Calculated properties

At the LAK on r2SCAN geometries level, an O atom (bonded to 2 In and 1 Ga; 2.96 Å from the defect) at interstitial H (charge -1; as a hydroxyl; nearest metals Ga at 2.4 Å, Ga at 2.5 Å, Ga at 2.5 Å, Ga at 2.7 Å and In at 3.3 Å) in amorphous indium gallium zinc oxide with an atomic ratio of In:Ga:Zn = 1:3:2 (remark: such values missed their lab check; a learned potential made the glass; it may ionize in a larger cell; metals trap two of the electrons, and in HSE06 such forms are almost never as stable as charge +1) shows a quadrupole coupling C_Q of ¹⁷O of 4.59 MHz.
At the HSE06 level, Re on Si's site in β-Si3N4 (P63/m) (net spin 1 μB at charge +2 and 2 μB at charge +1) (remark: such barriers missed their lab check, and real ones can be far lower) shows a classical capture barrier from the configuration-coordinate curves (hole capture at charge +1) of 0.00 eV and a Marcus capture barrier (hole capture at charge +1) of 0.00 eV.
According to RPBE + transition-state theory with r2SCAN vibrations, an adsorbed aluminum atom on the Al-terminated surface of (11-1)-oriented C2/m CuAl (lowest-energy surface rearrangement found without enlarging the surface cell, lattice angle β = 125°) (remark: the same calculation in r2SCAN missed its lab check on pure metals' adatoms; another, rearranged cut of this plane is lower; this form of the face wouldn't be stable in equilibrium) has a log10 of the defect's own diffusion coefficient in cm²/s at 300 °C (along [1-10]) of -7.8.
At the HSE06 on r2SCAN geometries level, tin interstitial in hydrogenated SiCN glass, 39 at.% hydrogen (midgap Fermi level) (remark: not checked against measurements; the glass is a bond-switching model; no lower charge was tried) shows a most stable charge state of 0.00 e.
According to r2SCAN on r2SCAN+rVV10 geometries, a surface Zn atom (bonded to 3 O, and to C of the adsorbate; 1.7 Å below the adsorbate-free surface's top heavy atom) beside reacted MgCp2 (split into C5H5Mg (on O and Zn) and C5H5 (on In)) on bare amorphous InGaZnO4 (coverage 0.86 per nm²) (remark: one small patch, and a learned potential made the glass; other products may be lower) has a Bader charge of Zn (ground state) of 1.18 e and a Bader charge of Zn (with the core hole, counting its charge) of 1.71 e.
According to rev-vdW-DF2, Al(CH3)ClF(ads) → Al(CH3)F(ads) + Cl(ads) on IrAl(110) with mixed Al/Ir termination has a Al-Cl distance in the transition state (breaking bond) of 3.18 Å, a magnitude of the transition state's imaginary frequency (rigid slab) of 39 cm-1, a net Bader charge on the adsorbate in the transition state of -0.13 e and a zero-point correction to the forward barrier of -0.01 eV.
According to r2SCAN, an O atom (bonded to 1 In and 2 Zn; to 1 In and 3 Zn without the defect; 3.45 Å from the defect) at interstitial H (charge -1; as H on metal; nearest metals Zn at 1.7 Å, In at 1.8 Å, In at 2.7 Å, Zn at 3.3 Å and In at 3.4 Å) in amorphous indium gallium zinc oxide with an atomic ratio of In:Ga:Zn = 1:3:6 (remark: such values missed their lab check; a learned potential made the glass; usually not the lowest form at this charge) has a quadrupole coupling C_Q of ¹⁷O of 4.75 MHz and a field-gradient asymmetry η of 0.50.
According to B2GP-PLYP-D3(BJ)//ωB97X-D3(BJ), electron-impact ion-pair formation from gas-phase SiHCl2 giving SiHCl⁺ and Cl⁻ (remark: not checked against measurements) has a thermochemical threshold energy at 0 K of 8.87 eV.
According to rev-vdW-DF2, SiH3Cl adsorbed on Co/Si-terminated CoSi2(110) (remark: this method missed its lab check on binding energies; some starts fell apart, so it may be short-lived) has a harmonic free energy of adsorption at 10 Pa (200 °C) of 0.69 eV, a harmonic free energy of adsorption at 10 Pa (300 °C) of 0.90 eV and a harmonic free energy of adsorption at 10 Pa (400 °C) of 1.12 eV.
At the HSE06 on r2SCAN geometries level, an H atom (neighbours Zn at 1.68 Å (which has 3 O), Zn at 1.79 Å (4 O); nearest O at 2.58 and 2.59 Å) at interstitial H (charge 0; as H on metal; nearest metals Zn at 1.7 Å, Zn at 1.8 Å, Zn at 3.0 Å, In at 3.6 Å and In at 3.7 Å) in amorphous indium gallium zinc oxide with an atomic ratio of In:Ga:Zn = 3:1:2 (remark: a learned potential made the glass; the structure isn't a minimum in HSE06; this form is never the stable one in HSE06) shows a net s spin on the atom (in its PAW sphere) of 0.117 electrons.
According to rev-vdW-DF2, B in place of one Cu atom 4.1 Å below the Cu(111) surface (remark: this method missed its lab check on pure metals) has a substitution energy (B taken from gaseous BH3 minus 3/2 H2, Cu returned to solid Cu) of 0.72 eV.
At the ωB97M-V/SMD//B3LYP-D4 with no outer waters level, [Cu(C7H5O2)(H2O)5]⁺ in aqueous solution (octahedral, doublet, ligand bound by 1 carboxyl O; ligand, in any protonation state: benzoate) shows an intrinsic atomic orbital charge on Cu of 1.44 e, an intrinsic atomic orbital charge on the benzoate ligand of -0.71 e, a mean intrinsic atomic orbital charge per water ligand of 0.05 e, an intrinsic atomic orbital charge on the most positive H of 0.440 e and a spin population on Cu of 0.79.
According to r2SCAN+rVV10, Al adatom on substrate-free graphene with a nanopore of four missing atoms (one C and its three nearest neighbours) (remark: not checked against measurements; leaving the opening costs more) has a barrier to pass through the sheet from where it lands of 0.69 eV and a barrier to pass through the sheet from its deepest site of 0.76 eV.
At the LAK on r2SCAN geometries level, heavily doped Ge (Fd-3m) with Tl substituting for 0.781% of the host atoms (3.4×10²⁰ cm⁻³) (periodic arrangement of neutral dopant atoms, undoped bulk r2SCAN cell dimensions, without spin-orbit coupling, E_CBM evaluated at L) (remark: not checked against measurements) shows a Fermi level below the valence band edge (undoped host with as many holes in rigid bands) of 0.209 eV and a density of states at the Fermi level (undoped host with as many holes in rigid bands) of 2.6e+21 per eV per cm³.
At the B3LYP-D4/C-PCM level, the first transition state in the aqueous cleavage of the Si-Si bond of SiH2(OH)-Si(OH)3 (a cluster model of silicon) by HF2⁻ (3 further explicit waters, etchant at 1 mol/L, associative path; at this point: Si-F forms and H transfer) shows a Si-Si distance (bond to the leaving group) of 2.352 Å, a magnitude of the imaginary frequency of 66 cm-1, a Si-F distance (forming bond) of 2.733 Å and an angle between the forming bond and the bond to the leaving group of 74 degrees.
At the ωB97M-V//r2SCAN+rVV10 level, the reaction CCTBA → Co2(CO)5(C6H10)* + CO (CCTBA = dicobalt hexacarbonyl tert-butylacetylene) on a-SiO2 (4.1 OH/nm²) (1.45 nm² supercell) (remark: not checked against measurements; its electronic state is in doubt; one patch of a glass that a learned potential made; the slab has a lower form) shows a reaction energy (from the separated reactants to the adsorbed products) of 0.13 eV, a reaction energy (from the separated reactants to the separated products) of 0.40 eV and a desorption energy of the gaseous product of 0.27 eV.
According to r2SCAN+rVV10, Cr-doped wurtzite AlN with Cr on 8.33% of cation sites (zero stress, single Al44Cr4N48 SQS, homogeneous polarization switching via the nonpolar h-BN-like phase) (remark: an electronic state is unsure) has a mean travel of the anions relative to the cations of 1.145 Å and an effective charge of an anion over its travel of -2.98 e.
At the PBEsol level, interstitial O at the asymmetric 52.2° grain boundary (3 -4 0)/(2 -11 10) (Σ75) in fcc Ir (site ranked 2 of 132 from the most stable by a learned potential, 0.9 solute atoms per nm²) (remark: not checked against measurements) shows a segregation energy from its most stable site in bulk Ir (negative if bound) of -2.18 eV.
At the r2SCAN+rVV10 level, the reaction Si-H* + Hf(NMe2)4 → Si-Hf(NMe2)3* + HNMe2 (ligand exchange on a hydrogen-ended surface) on hydrogen-terminated (100) surface of Si0.5Ge0.5 (2×1 reconstruction, one H per dimer atom) (1.22 nm² surface cell) (remark: one random arrangement of the alloy) shows a length of the new Hf-Si bond in the product of 2.76 Å.
At the HSE06 level, interstitial H diffusion in zinc-blende GaP (F-43m, no. 216) (path: the lowest for long-range travel, charge +1) (remark: not checked against measurements) shows a lowest principal value of the saddle's elastic dipole less the ground state's orientation average (positive if it expands the crystal) of -7.3 eV, a middle principal value of the saddle's elastic dipole less the ground state's orientation average (positive if it expands the crystal) of -1.7 eV and a highest principal value of the saddle's elastic dipole less the ground state's orientation average (positive if it expands the crystal) of -1.7 eV.
At the CCSD(T)//ωB97X-D3(BJ) level, the gas-phase dissociative ionization e⁻ + CH2(SiCl3)2 → SiCl3CH2 + SiCl3⁺ + 2 e⁻ (parent molecule: bis(trichlorosilyl)methane) (remark: not checked against measurements) shows a thermochemical threshold energy at 0 K of 11.82 eV.
According to ωB97X-D3(BJ), gaseous SiMe3(vinyl)⁺ (doublet, cation of: vinyltrimethylsilane) has a shortest Si-C distance (center to ligand) of 1.842 Å, a longest Si-C distance (center to ligand) of 1.924 Å, a smallest C-Si-C angle of 89 degrees and a largest C-Si-C angle of 116 degrees.
At the LAK on r2SCAN geometries level, an O atom (bonded to 1 In and 2 Ga; 3.00 Å from the defect) at interstitial H (charge -1; as H on metal; nearest metals Zn at 1.6 Å, Ga at 2.6 Å, Ga at 2.7 Å, Ga at 3.1 Å and Ga at 3.1 Å) in amorphous indium gallium zinc oxide with an atomic ratio of In:Ga:Zn = 2:3:1 (remark: such values missed their lab check; a learned potential made the glass; usually not the lowest form at this charge) shows a quadrupole coupling C_Q of ¹⁷O of 4.20 MHz.
According to r2SCAN+rVV10//rev-vdW-DF2, CH3-covered Co/Si-terminated CoSi(100) (surface cell area 1.17 nm²) (remark: not checked against measurements; the surface itself rearranges; the slab's lower magnetic state isn't used) has a mean adsorption energy per adsorbate (negative if bound) (11.1 per nm²) of -1.49 eV and a mean adsorption energy per adsorbate (negative if bound) (11.9 per nm²) of -1.32 eV.